Within r2SCAN, Ti2TaV3C4 in P-3m1 (at 16 GPa) is found to have a near-Fermi-level density of states (DOS, window half-width ≈ 0.2 eV) of 0.424 states/eV per atom, a spin polarization around the Fermi energy of 11.26 % and a maximum local spin moment of 0.716 μB. Within vdW-DF3-opt2, Zr3Sn3Ta2N2 in Fmmm is found to have a near-Fermi-level density of states (DOS, window half-width ≈ 0.2 eV) of 0.575 states/eV per atom.